First-principles data

CCSD(T)//ωB97X-D3(BJ) predicts that gaseous VO (name: vanadium monoxide) (remark: spin-contaminated) has an adiabatic electron affinity of 1.20 eV. r²SCAN-D4//ωB97X-D3(BJ) gives gaseous Hf(CF3)(NMe2)3 (name: tris(dimethylamido)(trifluoromethyl)hafnium) (remark: not checked against measurements; the ion is at best metastable; a dipole-bound anion wouldn't show in this basis) an adiabatic electron affinity of -0.12 eV. ωB97M-V//ωB97X-D3(BJ) predicts that gaseous Fe(acac) (name: (acetylacetonato)iron) (remark: a ground state's spin is unsure) has an adiabatic electron affinity of 0.65 eV. CCSD(T)//ωB97X-D3(BJ) gives gaseous nacnac (name: the neutral radical of the N,N'-dimethyl-2,4-pentanediiminato ligand) an adiabatic electron affinity of 1.76 eV. ωB97M-V//ωB97X-D3(BJ) predicts that gaseous La(NCO)2 (name: bis(isocyanato)lanthanum) (remark: not checked against measurements) has an adiabatic electron affinity of 1.38 eV. ωB97M-V//ωB97X-D3(BJ) gives gaseous TaF3(NiPr2) (name: (diisopropylamido)trifluorotantalum) (remark: not checked against measurements) an adiabatic electron affinity (the anion is rearranged) of 1.12 eV.